DFT results

r2SCAN+U run on LiNiMnO₄ (P1̄) finished: D_calc = 4.46 g/cm³
DFT (r2SCAN) run on LiGdO2 (Cmc21) finished: D_calc = 7.21 g/cm³, ΔE vs. competing phases = 47 meV per atom, cohesive energy Ec = 5.85 eV per atom
DFT-PBE run on NaMgCl3 (R-3) finished: D_calc = 2.15 g/cm³, ΔE vs. competing phases = 10 meV per atom, cohesive energy Ec = 3.25 eV per atom
r2SCAN+D4 run on BiSbF₈ (P2₁/m) finished: D_calc = 5.52 g/cm³, ΔE vs. competing phases = -32 meV per atom